Computed values

formula; space group; case; functional; remark; result
the gas-phase reaction Pd(iPr-amd)2 → Pd(iPr-amd) + iPr-amd; -; iPr-amd: N,N'-diisopropylacetamidinato; a collision-limit estimate on ωB97M(2)//PBE0-D3(BJ); not checked against measurements; "upper bound on log10(k∞/s⁻¹) at 200 °C -15.2; upper bound on log10(k∞/s⁻¹) at 300 °C -8.6; upper bound on log10(k∞/s⁻¹) at 400 °C -4.0"
SiHOH(ads) → SiOH(ads) + H(ads) on Si-terminated tetragonal MoSi2(112); -; -; harmonic transition-state theory on rev-vdW-DF2; "this method missed its lab check on barriers; the surface itself rearranges"; log₁₀(k_−1/s⁻¹), reverse step, per site with θ = 1 for each reacting adsorbate, T = 300 °C 5.2
decomposition of adsorbed Al(C2H5)Cl2 to adsorbed AlCl2 and adsorbed C2H5 on Al/Ni-terminated NiAl(110); -; -; rev-vdW-DF2; -; "d(Al–C) at the transition state for the bond being cleaved 2.89 Å; magnitude of the TS imaginary frequency with the slab atoms held fixed 70 cm^-1; Bader charge on the adsorbate in the transition state (net) -0.28 e; zero-point energy contribution to the forward activation barrier -0.02 eV"
non-crystalline In–Ga–Zn oxide with [In]:[Ga]:[Zn] = 5:1:3; -; "In atom (bonded to 5 O; 3.51 Å from the defect) at interstitial H (charge -1; as a hydroxyl; nearest metals In at 2.4 Å, In at 2.6 Å, In at 2.6 Å, Ga at 2.7 Å and In at 3.0 Å)"; HSE06 on r²SCAN geometries; "such values missed their lab check, which had only other elements; a learned potential made the glass; the structure isn't a minimum in HSE06; it may ionize in a larger cell; metals trap two of the electrons, and in HSE06 such forms are almost never as stable as charge +1"; indium-115 quadrupolar coupling C_Q -216 MHz
iPrNH2 adsorbed on hydroxylated α-Al2O3(0001), with 15.3 bridging OH per nm²; -; coverage 0.73 per nm², intact; r²SCAN+rVV10; -; "deformation energy of the substrate 0.05 eV; distortion energy of the adsorbate, E_dist,ads 0.02 eV; E_int between the deformed adsorbate and surface -0.72 eV; nonlocal dispersion contribution to the adsorption energy -0.25 eV"
am-Ga2O3; -; "Ga atom (neighbours O at 1.82, 1.83, 1.84 and 1.96 Å; nearest metal Ga at 2.79 Å; 2.94 Å from the defect) at interstitial H (charge 0; as unbonded H; nearest metals Ga at 2.4 Å, Ga at 2.7 Å, Ga at 2.8 Å, Ga at 2.9 Å and Ga at 3.0 Å)"; LAK on r²SCAN geometries; "a learned potential made the glass; the isotropic part lacks core polarization; this form is never the stable one in HSE06"; "A_iso(⁶⁹Ga) -15.5 MHz; smallest-magnitude principal value of the ⁶⁹Ga hyperfine tensor -15.1 MHz; principal ⁶⁹Ga hyperfine coupling constant of intermediate magnitude -15.4 MHz; largest-magnitude ⁶⁹Ga A-tensor principal component -16.1 MHz"
GeAsSe; Pnna; Cl-for-Se substitution; r²SCAN+rVV10 with HSE06 band edges; this method missed its lab check; "highest stable charge state 1 e; lowest stable charge state -1 e"
InP; P6_3mc; I_2 stacking fault on (0001); LDA on r²SCAN geometries; -; fault energy per unit area -25.6 mJ/m²
dissociative electron attachment to gas-phase RhHCl2 yielding RhCl2⁻ + H; -; -; r²SCAN-D4//ωB97X-D3(BJ); "not checked against measurements; a ground state's spin is unsure"; thermochemical onset at 0 K -0.62 eV
Si-I; -; substitutional C adjacent to a single vacancy, net spin 1 μB at charge +1 and 0 μB at charge 0; HSE06; "the spin is unsure; may be a broken-symmetry spin state; the carrier changes its orbital on the way; such barriers missed their lab check, and real ones can be far lower"; "ΔE_b for e⁻ capture (Marcus), initial charge state +1 0.74 eV; height of the crossing point above the initial-state minimum in the configuration coordinate diagram, hole capture at q = 0 0.03 eV; Marcus barrier height for hole trapping at the defect with charge 0 0.00 eV"
aqueous cleavage of the Si-H bond of Si(OSiH3)3-H (a cluster model of silicon's native oxide) by HF2⁻ with NH4⁺; -; 3 further explicit waters, etchant at 1 mol/L, its parts already together, associative path; ωB97M-V/SMD//B3LYP-D4; this method missed its lab check; "reactant complex (RC) electronic energy relative to infinitely separated reactants -27.5 kJ mol⁻¹; electronic energy of TS1 (Si–F bond formation) relative to the isolated reactants -22.3 kJ mol⁻¹; electronic energy ΔE of the addition intermediate referenced to the free reactants -38.9 kJ mol⁻¹; electronic energy of the second transition state relative to the separated reactants (Si-F forms, Si-H breaks and H transfer) 17.3 kJ/mol; electronic energy of the product complex relative to the isolated reactants -136.9 kJ mol⁻¹"
dissociation of adsorbed (CH3)3CNH into adsorbed (CH3)3CN and H on W(110); -; -; RPBE//rev-vdW-DF2; -; forward barrier E_a,fwd, referenced to the adsorbed reactant 0.31 eV
ordered Ge0.25Si0.75; P-4m2; interstitial Pd atom, an ordered alloy, with the pure elements as reservoirs; rev-vdW-DF2 with HSE06 band edges; "a lower state may be missing; not checked against measurements"; "energy of defect formation with the Fermi level at the gap centre 0.84 eV; stable charge state q at midgap E_F 0.00 e"
hydroxylated (-111) surface of monoclinic HfO2 with 2.3 terminal and 2.3 bridging OH groups per nm²; -; "surface O atom (bonded to 4 Hf; 2.8 Å below the surface's top heavy atom; one of 6 alike)"; r²SCAN on r²SCAN+rVV10 geometries; -; "O Bader charge (ground state) -1.36 e; Bader atomic charge q(O) in the core-hole final state, hole charge counted -0.83 e"
the aqueous cleavage of the Sc-O bond of Sc(OH)2(H2O)-OSc(OH)2(H2O) (a cluster model of Sc2O3) by water; -; 3 further explicit waters, in pure water, hydrolysis; LC-ωPBE-D3(BJ)/SMD//B3LYP-D4; "this method missed its lab check; the metal has fewer neighbors than in many solids, so may react far more easily than its film; the metal may hold too few waters; ωB97M-V's barriers on metals are below measured ones; forms with a further bridge, which can be much lower, were left out"; "ΔG‡(25 °C, largest rise from reactants or any earlier minimum) 41.0 kJ mol⁻¹; log10(k_Eyring/s⁻¹) per bond at 25 °C in pure water 5.6"
N-doped m-HfO2 (P21/c), 6.25% of anion sites substituted, with 3.12% compensating O vacancies; -; stress-free, Hf32O58N4 cell; r²SCAN+rVV10; -; "monoclinic angle β 99.5 deg; cell volume divided by the number of cation sites 34.47 Å^3"
ordered In0.125Al0.875N; Cm; Ni-for-In substitution, an ordered alloy, with chemical potentials relative to the elements of -0.6 eV for Ni and 0 eV for In; r²SCAN with HSE06 band edges; not checked against measurements; "defect formation energy ΔH_D,q (q = +2, E_F = E_V) 0.96 eV; defect formation energy ΔH_D,q (q = +1, E_F = E_V) 1.07 eV; defect formation energy ΔH_D,q (q = 0, E_F = E_V) 1.76 eV; defect formation energy ΔH_D,q (q = -1, E_F = E_V) 4.47 eV; defect formation energy ΔH_D,q (q = -2, E_F = E_V) 9.07 eV; energy of defect formation with the Fermi level at the gap centre 1.76 eV"
wurtzite Al0.75Sc0.25N co-doped with Mg (8.33% of cation sites) and Si (8.33% of cation sites); -; stress-free, one quasi-random Al28Sc12Si4Mg4N48 cell; LDA; not checked against measurements; "a-axis lattice parameter 3.212 Å; c lattice parameter 4.929 Å"
am-InGaZnO4; -; "O atom (bonded to 2 In, 1 Ga and 1 Zn; 2.96 Å from the defect) at an O vacancy (charge +2; the missing O was bonded to 3 In; nearest metals In at 2.1 Å, In at 2.2 Å, In at 2.2 Å, Zn at 3.0 Å and In at 3.2 Å)"; r2SCAN; "not checked against measurements; a learned potential made the glass; without the cell's charged background, about 0.2 eV higher per unit of positive charge; with the core hole its sign may differ"; "initial-state ΔBE(O 1s) vs. the O mean in the defect-free film -0.35 eV; initial-state ΔBE(O 1s) vs. the same atom without the defect -0.04 eV"
wurtzite GaN; -; Ga monovacancy adjacent to a N monovacancy, charge +2, spin 1, about Cs symmetry, nucleus: Ga with 4 N at 1.87 to 1.97 Å, 4.67 Å from the atom with the most spin; HSE06; -; "nuclear quadrupole coupling constant (NQCC) of gallium-69 -27.2 MHz; asymmetry parameter of the electric-field-gradient (EFG) tensor 0.34; spin density integrated over the atom's Voronoi cell 0.000 electrons; N_s↑ − N_s↓ in the atom's PAW sphere -0.001 electrons; N_d↑ − N_d↓ in the atom's PAW sphere 0.002 electrons"
the gas-phase dissociative electron attachment e⁻ + SeO(OH) → Se(OH) + O⁻; -; -; B2GP-PLYP-D3(BJ)//ωB97X-D3(BJ); not checked against measurements; thermochemical onset at 0 K 2.69 eV
*CNH → *CN + *H on Al3Ti(110) (Al-terminated); -; -; r²SCAN+rVV10//rev-vdW-DF2; the same calculation in rev-vdW-DF2 missed its lab check; forward barrier E_a,fwd, referenced to the adsorbed reactant 1.24 eV
Ti_ad on free-standing ML GaS; -; -; r²SCAN+rVV10; such values missed their lab check; "(+2/+1) level relative to the valence band maximum 0.22 eV; (+2/+1) level's depth below the conduction band minimum 2.59 eV; charge-state transition energy E(+2/+1) on the absolute vacuum scale -6.28 eV; (+1/0) level relative to the valence band maximum 1.00 eV; (+1/0) level's depth below the conduction band minimum 1.81 eV; charge-state transition energy E(+1/0) on the absolute vacuum scale -5.49 eV"
4H-SiC; P6_3mc; N-for-C substitution adjacent to an O-for-C substitution, in its lowest form at each charge; r2SCAN; "the pair may not be bound; not checked against measurements"; "lowest diagonal component of the elastic dipole tensor in its principal axes, for charge state +2 and a Fermi level at the valence band edge (positive if it swells the crystal) -12.9 eV; intermediate principal value of the elastic dipole tensor (positive = expansive) for charge state +2, Fermi level at the VBM -2.7 eV; maximum principal elastic dipole, charge +2, E_F − E_VBM = 0 (positive for expansion) 12.3 eV"